Na2CaV2O7 (I4/mmm, #139) by r2SCAN → magnetic moment per atom 0.0 Bohr magnetons per atom
barium ferroniobate (I4/mmm, #139) by PBEsol → magnetic moment per atom 0.5 Bohr magnetons per atom
NbFeCoSi (F-43m, #216), +3% uniaxial strain along [110] by LDA → magnetic moment per atom 0.5 Bohr magnetons per atom
sodium chromium oxide (C2/m, #12), at 8 GPa by revTPSS → magnetic moment per atom 0.0 Bohr magnetons per atom
CuCrTiSe4 (Ima2) by BLYP → magnetic moment per atom 0.4 Bohr magnetons per atom
Cd2FeClBr5 (P3m1, #156) by rVV10 → magnetic moment per atom 0.4 Bohr magnetons per atom
Li4TiFe3O8 (C2/m, #12) by PBE+U → magnetic moment per atom 0.4 Bohr magnetons per atom
TiCo2Ni (P4/mmm, #123) by PBEsol → magnetic moment per atom 0.4 Bohr magnetons per atom
Sr2RuNbO6 (P4/mbm, #127) by PBEsol → magnetic moment per atom 0.1 Bohr magnetons per atom
Co4AlSi (P-6m2, #187) by LDA (VWN) → magnetic moment per atom 0.0 Bohr magnetons per atom
CrNiSe2 (P-3m1), at 2.5 GPa by PBE → magnetic moment per atom 0.5 Bohr magnetons per atom
Cr2PCl (R3m, #160) by rev-vdW-DF2 → magnetic moment per atom 2.0 Bohr magnetons per atom
Co3Ag (Imm2, #44), +1.5% shear strain between [001] and [010] by PBEsol → magnetic moment per atom 1.2 Bohr magnetons per atom
Ta4Co6RhCu (Cm, #8) by PBE → magnetic moment per atom 0.2 Bohr magnetons per atom
CoNiBr4, 2D sheet by PBE → magnetic moment per atom 0.8 Bohr magnetons per atom
PdCo3 (R-3m, #166) by WC → magnetic moment per atom 1.4 Bohr magnetons per atom
Sr2CoVO6 (Cm, #8) by PBE+U → magnetic moment per atom 0.4 Bohr magnetons per atom
SrYCoO4 (Cmcm, #63), Amm2 order with 78% unlike pairs by PBEsol → magnetic moment per atom 0.1 Bohr magnetons per atom
W2Fe4ZnSn (R-3m), spins ferromagnetic by PBE → magnetic moment per atom 0.2 Bohr magnetons per atom
Ca2CoVO6 (Cm) by PBE+U → magnetic moment per atom 0.0 Bohr magnetons per atom
InGaCuO4 (R3m, #160) by PBE → magnetic moment per atom 0.1 Bohr magnetons per atom
CdCrMnO4 (C2/c, #15) by AM05 → magnetic moment per atom 0.0 Bohr magnetons per atom
Fe5Pt2 (C2/m) by PBEsol → magnetic moment per atom 2.0 Bohr magnetons per atom
CuAuO2 (R-3m, #166), at 2 GPa by PBEsol (remark: doubtful: the run may have ended in a false, metastable or unconverged electronic or spin state) → magnetic moment per atom 0.0 Bohr magnetons per atom
TiCo (Pm-3m, #221), at 4 GPa by PBEsol (remark: doubtful) → magnetic moment per atom 0.3 Bohr magnetons per atom
MgCd2Cu2HgO6 (Cm, #8) by PBEsol → magnetic moment per atom 0.2 Bohr magnetons per atom
CaZrCo10 (P6/mmm) by PBE → magnetic moment per atom 1.2 Bohr magnetons per atom
nickel(II) chromate (Cmcm, #63), +1.6% biaxial strain in the (001) plane by PBEsol+U → magnetic moment per atom 0.3 Bohr magnetons per atom
CoPdNi (I4mm) by PBE → magnetic moment per atom 0.9 Bohr magnetons per atom
K3NiO3 (C2/m) by PBE+U → magnetic moment per atom 0.0 Bohr magnetons per atom
copper(II) diselenite (C2/c, #15), +1.5% biaxial strain in the (010) plane, other dimensions held by rev-vdW-DF2 (remark: not the ground state) → magnetic moment per atom 0.1 Bohr magnetons per atom
WCrCN (I-4m2) by AM05 → magnetic moment per atom 0.5 Bohr magnetons per atom